DFT results

## orthorhombic ordered Zr0.25Ti0.75Si in Pmmm, #47
DFT-PBEsol results
density of states within about 0.2 eV of the Fermi energy: 0.534 states/eV per atom

## tetragonal YPt2Sb2 in I4/mmm, #139
PW91 results
density of states within about 0.2 eV of the Fermi energy: 0.356 states/eV per atom

## TaNbCN in Cm, -2.4% uniaxial strain along [100]
DFT-r2SCAN results
density of states within about 0.2 eV of the Fermi energy: 0.497 states/eV per atom
average vF: 3.528 10⁵ m/s

## monoclinic NiMo in P2/m, #10
DFT-PBE results
density of states within about 0.2 eV of the Fermi energy: 0.898 states/eV per atom

## WMoGeSi3 in Cm, +2% biaxial strain in the (001) plane
DFT (LDA) results
density of states within about 0.2 eV of the Fermi energy: 0.147 states/eV per atom

## CoBr2, sheet, +2.4% uniaxial strain along a shortest lattice vector, other dimensions held
DFT-PBEsol results
density of states within about 0.2 eV of the Fermi energy: 1.505 states/eV per atom
spin polarisation of the electronic states near the Fermi level: -91.85 %
maximum local spin moment: 2.369 μ_B
strain-induced change in total energy: 1.291 meV/atom
uniaxial stress as force per unit width (positive for tension): 0.763 N/m

## orthorhombic ordered Hf0.5Ti0.5Si in Pmn21, #31
DFT-PBEsol results
density of states within about 0.2 eV of the Fermi energy: 0.281 states/eV per atom

## gamma-Nb4N3 in I4/mmm, +1.5% biaxial strain in the (110) plane, other dimensions held
DFT-PBE results
density of states within about 0.2 eV of the Fermi energy: 0.424 states/eV per atom
strain-induced change in total energy: 10.33 meV/atom
avg. in-plane stress (+ = tension): 9.140 GPa

## orthorhombic CoNiGe2 in Pmc21, #26, lattice fixed to that of PdNiGe2
DFT-r2SCAN results
density of states within about 0.2 eV of the Fermi energy: 0.348 states/eV per atom

## α-tin(II) oxide in P4/nmm, #129, -2.4% isotropic strain within the (001) plane
PBE+D3(BJ) results
density of states within about 0.2 eV of the Fermi energy: 0.067 states/eV per atom
strain-induced change in total energy: 11.42 meV/atom
avg. in-plane stress (+ = tension): -4.304 GPa

## trigonal Ge2SbGaTe5 in P3m1, #156, uniaxial strain ∥ [0001]: -1.2%
AM05 results
density of states within about 0.2 eV of the Fermi energy: 0.256 states/eV per atom

## Heusler TaCo2Sn
DFT-PBEsol results
density of states within about 0.2 eV of the Fermi energy: 1.115 states/eV per atom
average vF: 1.675 10⁵ m/s
spin polarisation of the electronic states near the Fermi level: -64.52 %
maximum local spin moment: 0.702 μ_B

## orthorhombic PdNi3 in Cmmm, #65, uniaxial strain ∥ [001]: +1%
PW91 results
density of states within about 0.2 eV of the Fermi energy: 1.655 states/eV per atom
spin polarisation of the electronic states near the Fermi level: -79.79 %
maximum local spin moment: 0.769 μ_B

## orthorhombic ZrPtGe2 in Pmn21, #31
PBEsol+SOC results
density of states within about 0.2 eV of the Fermi energy: 0.415 states/eV per atom

## monoclinic Ta2PdS6 in C2/m, #12, uniaxial strain ∥ [010]: -1.5%
PBE+D3(BJ) results
density of states within about 0.2 eV of the Fermi energy: 0.142 states/eV per atom
strain-induced change in total energy: 2.401 meV/atom
uniaxial stress (tension positive): -2.727 GPa

## NbO2 (niobium(IV) oxide), two-dimensional (2D) nanosheet
MS2 results
density of states within about 0.2 eV of the Fermi energy: 0.770 states/eV per atom

## Pb2GeSi5 in Cm
LAK results
remark: doubtful
density of states within about 0.2 eV of the Fermi energy: 0.038 states/eV per atom

## orthorhombic ordered Zr0.5Ti0.5MoSi2 in Pmm2, #25, uniaxial strain ∥ [001]: -2%
LDA (VWN) results
density of states within about 0.2 eV of the Fermi energy: 0.586 states/eV per atom

## AgAuMn2As2 in P-4m2, on the lattice of AgCuMn2As2
DFT-PBE results
density of states within about 0.2 eV of the Fermi energy: 0.512 states/eV per atom
spin polarisation of the electronic states near the Fermi level: -27.15 %
maximum local spin moment: 3.784 μ_B

## rhombohedral ZrSi4C3Ge2 in R3m, #160
DFT-PBEsol results
density of states within about 0.2 eV of the Fermi energy: 0.317 states/eV per atom

## tetragonal CdPbBi2 in P-4m2, #115, under an applied pressure of 2 GPa
DFT-PBEsol results
density of states within about 0.2 eV of the Fermi energy: 0.281 states/eV per atom
average vF: 5.078 10⁵ m/s

## monoclinic PtPdNi2Si4 in Pm, #6, -1% isotropic strain within the (001) plane
DFT-PBE results
density of states within about 0.2 eV of the Fermi energy: 0.314 states/eV per atom
strain-induced change in total energy: 2.199 meV/atom
avg. in-plane stress (+ = tension): -2.519 GPa

## quaternary Heusler MnCoNiSn in F-43m
DFT-PBE results
density of states within about 0.2 eV of the Fermi energy: 0.852 states/eV per atom
average vF: 3.207 10⁵ m/s
spin polarisation of the electronic states near the Fermi level: -45.72 %
maximum local spin moment: 3.366 μ_B

## tetragonal Ga3N2As in I-4m2, #119
SCAN results
density of states within about 0.2 eV of the Fermi energy: 0.079 states/eV per atom